compound  case  theory  remark  ²H C_Q [MHz]  electric-field-gradient (EFG) asymmetry η
a-InGaZnO4 (cooling rate 3 K/ps)  H atom (of a hydroxyl; nearest O at 1.004 and 1.67 Å; its O has Ga at 1.84 Å (which has 4 O), In at 2.12 Å (5 O)) at interstitial H (charge +1; as a hydroxyl; nearest metals Ga at 2.4 Å, In at 2.6 Å, Zn at 2.7 Å, Zn at 2.7 Å and Ga at 2.9 Å)  LAK on r²SCAN geometries  such values missed their lab check, which had only other elements; a learned potential made the glass  0.183  0.11